Calculated properties

Q: What does DFT-HSE06 give for a C DB (three Si back bonds) with the DB atom replaced by B near the interface of SiO$_{2}$ on the (0001) and (000-1) faces of 4H-SiC (at a depth of 0.9 Å in 4H-SiC, measured from interface 2 between its C face (000$\bar{1}$) and SiO$_{2}$) (remark: one site in one model; shallow levels aren't counted)?
A: The stable charge state at the VBM of 4H-SiC is 1 e and the stable charge state for E$_{F}$ at the 4H-SiC conduction band minimum is -1 e.